a-HfO₂ slab with 6.7 surface OH per nm², reaction O-[C3H9Si]* + HfI4 → O-HfI3* + [C3H9Si]I at a full inhibitor layer of (dimethylamino)trimethylsilane (bound by SiMe3(NMe2) + H* → SiC3H9* + C2H7N; 2.5 per nm²), in-plane cell area 1.19 nm²
functional: r2SCAN+rVV10
remark: not checked against measurements; one patch of a glass that a learned potential made
transition-state energy relative to the separated reactants: 1.21 eV
E_a from the adsorbed state: 2.15 eV
reaction energy with the products still adsorbed, referenced to the separated reactants: -0.61 eV
net reaction energy with reactants and products at infinite separation: -1.26 eV

adsorbate-free (010) face of NiSi (Miller indices referred to the Pnma cell with b shortest), reaction Ru(EtCp)2 → C14H17Ru* + H* (by C-H scission; Ru(EtCp)2 = bis(ethylcyclopentadienyl)ruthenium) at a full inhibitor layer of butanethiol (bound by BuSH → C4H9S* + H*; 4.4 per nm²), in-plane cell area 1.13 nm²
functional: rev-vdW-DF2//r2SCAN+rVV10
remark: not checked against measurements; a surface atom is drawn up, over an unknown barrier; from a constrained structure, not a true saddle; the slab has a lower form
transition-state energy relative to the separated reactants: 3.47 eV
E_a from the adsorbed state: 4.17 eV
transition-state energy difference between the inhibited and uninhibited surfaces (inhibited − uninhibited, each at its best site): 4.50 eV

Ru (0001), bare, RuO4 adsorbed on a full inhibitor layer of (dimethylamino)dimethyl(octyl)silane (bound by SiMe2(nOct)(NMe2) → SiC12H28N* + ½ H2; 1.9 per nm²), in-plane cell area 1.57 nm²
functional: optB88-vdW//r2SCAN+rVV10
remark: not checked against measurements; the adsorbed precursor is ionized, so this holds only at about one per cell; the inhibitors move aside, over an unknown barrier
non-dissociative adsorption energy (negative if bound): -1.36 eV

bare cubic-phase TaN(100) with a distortion, reaction Mo(PhEt)2 → C16H19Mo* + H* (by C-H scission, with the H going to the surface's N; Mo(PhEt)2 = bis(ethylbenzene)molybdenum), in-plane cell area 1.54 nm²
functional: rev-vdW-DF2//r2SCAN+rVV10
remark: r2SCAN+rVV10 missed its lab check on barriers; a higher saddle may lie on the way; a structure isn't fully relaxed; its electronic state is in doubt; the adsorbed molecule has a nearly broken bond; the ideal slab's distortion is peculiar to this cell
E_a from the adsorbed state: 0.67 eV

amorphous Al2O3 with 7.2 OH per nm², reaction O-H* + InMe3 → O-InMe2* + CH4 (InMe3 = trimethylindium) at a full inhibitor layer of (dimethylamino)trimethylsilane (bound by SiMe3(NMe2) + H* → SiC3H9* + C2H7N; 2.7 per nm²), 1.11 nm² cell, gas at 10 Pa
functional: transition-state theory on optB88-vdW//r2SCAN+rVV10
remark: not checked against measurements; from a constrained structure, not a true saddle; one patch of a glass that a learned potential made; the separated products may be too high; the slab has a lower form; with estimated vibrations
log₁₀ of the net reaction rate per surface site (s⁻¹) at 150 °C, side reactions ignored: -4.6
log₁₀ of the net reaction rate per surface site (s⁻¹) at 250 °C, side reactions ignored: -3.9
log₁₀ of the net reaction rate per surface site (s⁻¹) at 350 °C, side reactions ignored: -3.4

amorphous SiO2 with 4.1 OH per nm², carrying the product of O-H* + Ru(acac)2(CO)2 → O-Ru(acac)(CO)2* + Hacac, reaction Ru(acac)(CO)2* + H2 → RuH(CO)2* + Hacac, in-plane cell area 1.45 nm², pressure of the gas 10 Pa
functional: transition-state theory on r2SCAN+rVV10
remark: not checked against measurements; one patch of a glass that a learned potential made; the precursor's own reaction is doubtful; the slab has a lower form
log₁₀ of the net reaction rate per surface site (s⁻¹) at 150 °C, side reactions ignored: -0.4
log₁₀ of the net reaction rate per surface site (s⁻¹) at 250 °C, side reactions ignored: 0.6
log₁₀ of the net reaction rate per surface site (s⁻¹) at 350 °C, side reactions ignored: 1.0
log₁₀ of the net reaction rate per surface site (s⁻¹) at 450 °C, side reactions ignored: 1.1

bare TiN(100) surface, reaction LaCp3 → C15H14La* + H* (by C-H scission, on the surface's metal atoms; LaCp3 = tris(cyclopentadienyl)lanthanum), in-plane cell area 1.16 nm²
functional: RPBE//r2SCAN+rVV10
remark: r2SCAN+rVV10 missed its lab check on barriers
E_a from the adsorbed state: 1.15 eV
transition-state energy relative to the separated reactants: 2.04 eV

a-MoO₃ with 4.1 OH/nm² (Mo native oxide model), reaction Ru(EtCp)2 → C14H17Ru* + H* (by C-H scission; Ru(EtCp)2 = bis(ethylcyclopentadienyl)ruthenium) at a full inhibitor layer of bis(dimethylamino)dimethylsilane (bound by SiMe2(NMe2)2 + H* → SiC4H12N* + C2H7N; 2.0 per nm²), less one molecule per cell,, in-plane cell area 1.46 nm², pressure of the gas 10 Pa
functional: transition-state theory on HSE06-D3(BJ)//r2SCAN+rVV10
remark: not checked against measurements; from a constrained structure, not a true saddle; one patch of a glass that a learned potential made; with estimated vibrations
log10 of the back-reaction rate constant in s⁻¹ at 250 °C: 3.2

(0001)-oriented AlN (uppermost Al sites ¾ NH₂, ¼ NH₃) with N-bound MoOF₃ left by HF elimination between MoOF₄ and a surface N-H group, reaction MoOF3* + H2 → MoHOF2* + HF, in-plane cell area 1.00 nm²
functional: rev-vdW-DF2//r2SCAN+rVV10
remark: not checked against measurements; the polar slab has an unscreened field; the precursor's own reaction is doubtful; the reference surface relaxed to a lower form
E_a from the adsorbed state: 1.36 eV
transition-state energy relative to the separated reactants: 1.31 eV
reaction energy with the products still adsorbed, referenced to the separated reactants: 1.04 eV
net reaction energy with reactants and products at infinite separation: 1.52 eV
desorption energy E_des of the gas-phase product: 0.48 eV

W (110), bare, reaction [C2H5O]* + MoO2Cl2 → Cl* + [C2H5O]MoO2Cl* at a full inhibitor layer of ethanol (bound by EtOH → C2H5O* + ½ H2; 6.7 per nm²), less one molecule per cell,, in-plane cell area 1.48 nm², pressure of the gas 10 Pa
functional: transition-state theory on optB88-vdW//r2SCAN+rVV10
remark: not checked against measurements; from a constrained structure, not a true saddle; the adsorbed precursor is ionized, so this holds only at about one per cell; the reference layer relaxed to a lower form; the top may be a constrained point on the way into the layer; with estimated vibrations
lg(k/s⁻¹) for the reaction starting from the adsorbed state, 400 °C: 7.7

amorphous WO3 with 4.1 OH per nm² (a model of tungsten's native oxide), carrying the product of O-H* + Ru(dmpd)2 → O-Ru(dmpd)* + Hdmpd, H2 adsorbed, in-plane cell area 1.46 nm²
functional: transition-state theory on HSE06-D3(BJ)//r2SCAN+rVV10
remark: not checked against measurements; one patch of a glass that a learned potential made; the precursor's own reaction is doubtful
Arrhenius E_des for intact molecular desorption at 250 °C: 0.48 eV
decadic logarithm of the molecular desorption rate constant in s⁻¹ at 150 °C: 9.9
decadic logarithm of the molecular desorption rate constant in s⁻¹ at 250 °C: 11.0
decadic logarithm of the molecular desorption rate constant in s⁻¹ at 350 °C: 11.7
decadic logarithm of the molecular desorption rate constant in s⁻¹ at 450 °C: 12.2

Cu (111), bare, HfCl4 adsorbed on a full inhibitor layer of phenol (bound by phenol → C6H5O* + ½ H2; 4.7 per nm²), less one molecule per cell,, in-plane cell area 1.48 nm²
functional: optB88-vdW//r2SCAN+rVV10
remark: not checked against measurements; the inhibitors move aside, over an unknown barrier
non-dissociative adsorption energy (negative if bound): -0.65 eV

bare NiAl(110) surface, reaction Ru(tmm)(CO)3 → C7H5O3Ru* + H* (by C-H scission; Ru(tmm)(CO)3 = tricarbonyl(trimethylenemethane)ruthenium), in-plane cell area 0.92 nm²
functional: r2SCAN+rVV10
remark: not checked against measurements
ΔE, separated reactants → adsorbed products, annealed surface: -1.42 eV

dimerized Si(100)-(2×1) slab bearing one NH₂ per dimer along one side of the row and one H per dimer along the other, tetrakis(dimethylamido)hafnium adsorbed on a full inhibitor layer of butanethiol (bound by BuSH + NH2* → C4H9S* + NH3; 3.4 per nm²), less one molecule per cell,, in-plane cell area 1.18 nm²
functional: transition-state theory on r2SCAN+rVV10
remark: not checked against measurements; with estimated vibrations
Arrhenius E_des for intact molecular desorption at 250 °C: 0.74 eV
log10 of the pre-exponential factor for molecular desorption in s⁻¹ at 250 °C: 19.1
decadic logarithm of the molecular desorption rate constant in s⁻¹ at 150 °C: 10.3
decadic logarithm of the molecular desorption rate constant in s⁻¹ at 250 °C: 12.0
decadic logarithm of the molecular desorption rate constant in s⁻¹ at 350 °C: 13.1

bare Cu(111) surface relative to amorphous SiO₂ with 4.1 OH nm⁻², initial uptake of dimethylbis(methylcyclopentadienyl)hafnium with no inhibitor, 10 Pa precursor partial pressure
functional: transition-state theory on optB88-vdW//r2SCAN+rVV10 (no better than guessing on published processes)
remark: r2SCAN+rVV10 missed its lab check on sticking probabilities; first steps on ideal surfaces, not a film's selectivity; one patch of a glass that a learned potential made; the limits are for a further step that takes 1 s or no time; the slab has a lower form; this approach missed its lab check on selectivity; uptake on Cu(111) may be too high
lower bound on log10(r_uptake on Cu(111) / r_uptake on SiO₂) at 150 °C: -9.1
lower bound on log10(r_uptake on Cu(111) / r_uptake on SiO₂) at 250 °C: -8.1
lower bound on log10(r_uptake on Cu(111) / r_uptake on SiO₂) at 350 °C: -7.1
maximum log10 ratio of uptake rates, Cu(111) over SiO₂, at 150 °C (upper bound): -5.6
maximum log10 ratio of uptake rates, Cu(111) over SiO₂, at 250 °C (upper bound): -5.7
maximum log10 ratio of uptake rates, Cu(111) over SiO₂, at 350 °C (upper bound): -5.3

bare (001) face of TiSi₂ in the C54 structure (Strukturbericht notation), tris(acetylacetonato)ruthenium adsorbed, in-plane cell area 1.57 nm²
functional: transition-state theory on r2SCAN+rVV10
remark: not checked against measurements; crowded by its periodic images; the adsorbed molecule has a nearly broken bond; the slab has a lower form
Arrhenius E_des for intact molecular desorption at 250 °C: 6.62 eV
log10 of the pre-exponential factor for molecular desorption in s⁻¹ at 250 °C: 23.2
decadic logarithm of the molecular desorption rate constant in s⁻¹ at 150 °C: -55.6
decadic logarithm of the molecular desorption rate constant in s⁻¹ at 250 °C: -40.6
decadic logarithm of the molecular desorption rate constant in s⁻¹ at 350 °C: -30.3
decadic logarithm of the molecular desorption rate constant in s⁻¹ at 450 °C: -23.0